Calculated properties

Q: What does PBEsol give for perovskite KNiF3 [Pm-3m] (+0.75% biaxial strain in the (001) plane) (remark: doubtful)?
A: The m_e* is 2.23 m_e.

Q: What does PBEsol give for Cs3F6Rh [R-3, rhombohedral] (remark: doubtful)?
A: The m_e* is 2.16 m_e.

Task: estimate the PBEsol+SOC result for ScBr3 [P63/m] (remark: doubtful).
Answer: m_e* 1.32 m_e

Task: estimate the r2SCAN result for AlO6Pb2Ta [Fm-3m, cubic].
Answer: m_e* 0.28 m_e

Q: What does GLLB-SC give for a sheet of WMoS3Te (+0.8% biaxial strain in its plane)?
A: The m_e* is 0.41 m_e.

Q: What does rVV10 give for C4H10N4O2 [P-1, triclinic] (at 4 GPa) (remark: doubtful: the cell isn't fully relaxed)?
A: The m_e* is 1.68 m_e.

Q: What does GAM give for Be2MgS5Zn2 [R3m, rhombohedral] (-1% biaxial strain in the (10-10) plane)?
A: The m_e* is 0.31 m_e.

Task: estimate the HSE06 result for Li2HPS4 [P1].
Answer: m_e* 1.14 m_e

Task: estimate the PBEsol result for AlF6NiTl [P312, trigonal] (+2.4% biaxial strain in the (0001) plane).
Answer: m_e* 5.00 m_e

Task: estimate the r2SCAN+D3(BJ) result for C2H8CdI2N4O2 [P21/c, monoclinic].
Answer: m_e* 0.73 m_e

Q: What does r2SCAN give for Br3Cl2GeIRb2 [P1, triclinic]?
A: The m_e* is 0.71 m_e.

Task: estimate the r2SCAN result for GeLi2Te4Zn [I-42m, tetragonal].
Answer: m_e* 0.24 m_e

Task: estimate the LDA result for Ga2HfO5 [Cmcm, orthorhombic].
Answer: m_e* 0.35 m_e

Task: estimate the TASK result for AgHg2GaTe4 [I-4].
Answer: m_e* 0.04 m_e

Q: What does HSE06+D3 give for C6H5BrN2 [P-1] (remark: doubtful)?
A: The m_e* is 7.70 m_e.

Task: estimate the PBEsol result for Cl5Cs2Tl [I4mm, tetragonal] (+1.5% uniaxial strain along [110], other dimensions held).
Answer: m_e* 0.63 m_e

Q: What does HSE06 give for LiScO2 [R-3m]?
A: The m_e* is 0.58 m_e.

Q: What does r2SCAN+D4 give for AsBaCuOSr [P-1, triclinic]?
A: The m_e* is 0.74 m_e.

Q: What does LAK give for CsFO3PbSi [P-6m2, hexagonal]?
A: The m_e* is 1.02 m_e.

Q: What does PBEsol give for O6SeY2 [I-42m, tetragonal] (-2% biaxial strain in the (110) plane)?
A: The m_e* is 0.75 m_e.

Q: What does TM give for scheelite-type GeO4Zr (-1.5% biaxial strain in the (001) plane, other dimensions held)?
A: The m_e* is 1.08 m_e.

As measured, CSi (R3m) has an electron mass of 1 m_e (15R).
Task: estimate the mBJ result for 15R-CSi.
Answer: m_e* 0.38 m_e

When GaSe (phase not stated) is measured, the electron mass is 1.6 m_e (along c).
Q: What does r2SCAN+D3(BJ) give for δ-GaSe [P63mc]?
A: The m_e* is 0.14 m_e.

Q: What does mBJ give for Na4CuI5 [R-3m]?
A: The m_e* is 0.74 m_e.

Q: What does rev-vdW-DF2 give for I4KSb [C2/m, monoclinic] (remark: doubtful)?
A: The m_e* is 0.64 m_e.

Q: What does HSE06 give for Ga2SeTe2 [Imm2] (+2.25% uniaxial strain along [100])?
A: The m_e* is 0.16 m_e.

Q: What does PBEsol give for LiS [P63/mmc, hexagonal] (+4.5% biaxial strain in the (0001) plane)?
A: The m_e* is 0.73 m_e.

Q: What does TASK give for high-pressure clinoenstatite (MgO3Si) [C2/c, monoclinic] (+1.8% shear strain between [001] and [010])?
A: The m_e* is 0.46 m_e.

Q: What does MS1 give for HfS3Se3Zr2 [R3, rhombohedral]?
A: The m_e* is 0.61 m_e.

Task: estimate the r2SCAN result for BiFPbSe2 [P4/nmm, tetragonal] (on the lattice of BaBiSe2F).
Answer: m_e* 0.19 m_e

Q: What does PBEsol give for F6NaTa [P42/mcm, tetragonal] (+4.5% shear strain between [001] and [110]) (remark: doubtful)?
A: The m_e* is 6.50 m_e.

Q: What does optB88-vdW give for CuHSe [Ama2]?
A: The m_e* is 0.22 m_e.